Task: estimate the DFT (r2SCAN) result for Na3Os5Pb2 [P-3].
Answer: magnetic moment per atom 0.00 Bohr magnetons per atom

Q: What does DFT (r2SCAN) give for Ag4BaO3 [P-6c2]?
A: The magnetic moment per atom is 0.00 Bohr magnetons per atom.

Q: What does DFT (r2SCAN) give for Al2Au5SrAs [Pmn2_1]?
A: The magnetic moment per atom is 0.00 Bohr magnetons per atom.

Q: What does hybrid DFT (HSE06) give for OsBiO4 [P2_1/c]?
A: The magnetic moment per atom is 0.00 Bohr magnetons per atom.

Q: What does DFT (r2SCAN) give for Sc2Mn2Zn6Cd4LuTl3S18 [R-3m]?
A: The magnetic moment per atom is 0.00 Bohr magnetons per atom.

Task: estimate the DFT (r2SCAN) result for Fe32AsSe8S23 [Cm].
Answer: magnetic moment per atom 0.00 Bohr magnetons per atom

Q: What does DFT (r2SCAN) give for HfCu2O4 [Imma]?
A: The magnetic moment per atom is 0.29 Bohr magnetons per atom.

Q: What does hybrid DFT (HSE06) give for beta-cristobalite silica [I-42d]?
A: The magnetic moment per atom is 0.00 Bohr magnetons per atom.

Q: What does hybrid DFT (HSE06) give for KMoO2 [R-3m]?
A: The magnetic moment per atom is 0.00 Bohr magnetons per atom.

Q: What does DFT (r2SCAN) give for Zr3TiB8 [P6/mmm]?
A: The magnetic moment per atom is 0.00 Bohr magnetons per atom.

Task: estimate the DFT (r2SCAN) result for Ir2CeBa4O12 [R-3m] (remark: the magnetic order is undecided).
Answer: magnetic moment per atom 0.00 Bohr magnetons per atom

Task: estimate the DFT (r2SCAN) result for scandium fluoride [P6/mmm].
Answer: magnetic moment per atom 0.00 Bohr magnetons per atom

Q: What does DFT (r2SCAN) give for Ir5NiCo4 [P2/c]?
A: The magnetic moment per atom is 0.86 Bohr magnetons per atom.

Task: estimate the r2SCAN+rVV10 result for ZrY2GeSe6 [R-3m].
Answer: magnetic moment per atom 0.00 Bohr magnetons per atom

Q: What does DFT (r2SCAN) give for NbZrSi2 [P2_1/c]?
A: The magnetic moment per atom is 0.00 Bohr magnetons per atom.

Task: estimate the r2SCAN+rVV10 result for ReYNSeF2 [C2/m].
Answer: magnetic moment per atom 0.00 Bohr magnetons per atom

Q: What does r2SCAN+rVV10 give for Ge2SiP4 [P2/m]?
A: The magnetic moment per atom is 0.00 Bohr magnetons per atom.

Q: What does hybrid DFT (HSE06) give for Mn2Y2O5 [Pnma]?
A: The magnetic moment per atom is 0.00 Bohr magnetons per atom.

Task: estimate the DFT (r2SCAN) result for Cu4HfO4 [I41/a].
Answer: magnetic moment per atom 0.00 Bohr magnetons per atom

Q: What does DFT (r2SCAN) give for Zn3O2 [P-4m2]?
A: The magnetic moment per atom is 0.00 Bohr magnetons per atom.

Q: What does r2SCAN+rVV10 give for Co3NbP2 [P2_1/m] (remark: the magnetic order is undecided)?
A: The magnetic moment per atom is 0.27 Bohr magnetons per atom.

Task: estimate the DFT (r2SCAN) result for NiCoSi [Pnma] (remark: the magnetic order is undecided).
Answer: magnetic moment per atom 0.00 Bohr magnetons per atom

Task: estimate the r2SCAN+rVV10 result for LaTiSbS6 [P-1].
Answer: magnetic moment per atom 0.00 Bohr magnetons per atom

Q: What does DFT (r2SCAN) give for Os6MnTc [P-6m2]?
A: The magnetic moment per atom is 0.12 Bohr magnetons per atom.